First-principles data

At the HSE06 level, Sb_Si in alpha-Si3N4 (Wyckoff position 6c, coordinated by 4 N at an average distance of 1.74 Å) (remark: this charge state isn't settled) shows a distance from the Sb atom to its nearest neighbour, N (charge -3) of 2.07 Å, a displacement of the Sb atom from the lattice site (charge -3) of 1.74 Å, a distance from the Sb atom to its nearest neighbour, N (charge -4) of 2.13 Å, a displacement of the Sb atom from the lattice site (charge -4) of 0.62 Å, a distance from the Sb atom to its nearest neighbour, N (charge -5) of 2.19 Å and a displacement of the Sb atom from the lattice site (charge -5) of 0.60 Å. According to DD-RSH-CAM, Sb_Al in Al7BN8 (Cm) (atomically ordered alloy, substitution at the 4b Wyckoff site, 4 neighbouring N atoms, average site–N distance 1.90 Å) has a distance from the Sb atom to its nearest neighbour, N (charge -2) of 2.12 Å, a displacement of the Sb atom from the lattice site (charge -2) of 0.37 Å, a distance from the Sb atom to its nearest neighbour, N (charge -3) of 2.20 Å and a displacement of the Sb atom from the lattice site (charge -3) of 0.47 Å.